Simulation summary

crystal, system, functional, shortest Sn-Ru contact [Å], Bader-analysis charge state of the tin solute (negative = electrons gained) [e], solute-induced expansion normal to the boundary (relative to the clean boundary) [Å]
Sn at the (10-11)[1-210] symmetric tilt grain boundary in hcp Ru, "Ru-site substitution, solute areal density 1.52 nm⁻²", r²SCAN, 2.67, 0.63, 0.06